Simulation summary

| Crystal | Symmetry | System | Theory | Remark | ⁶⁷Zn isotropic hyperfine interaction A_iso [MHz] | ⁶⁷Zn anisotropic hyperfine constant b (A∥ = a + 2b) [MHz] |
|---|---|---|---|---|---|---|
| wurtzite ZnO | P63mc | Rh on Zn's site, charge +2, spin 1/2, about Cs symmetry, nucleus: Zn with 4 O at 1.94 to 2.00 Å, 3.4 Å from the atom with the most spin, mean of 2 alike | PBEsol on HSE06 geometries | the isotropic part lacks core polarization | 7.07 | 1.80 |
| beta-Ga2O3 | C2/m, monoclinic | Sn–Zn complex (Sn_{Ga}–Zn_{Ga}), charge +1, spin 1/2, on the Ga site with 4 O at a mean 1.84 Å and the Ga site with 6 O at a mean 2.00 Å, about Cs symmetry, nucleus: Zn with 4 O at 1.87 to 2.02 Å, part of the defect, 2.02 Å from the atom with the most spin | r2SCAN on HSE06 geometries | the isotropic part lacks core polarization | -27.5 | 4.93 |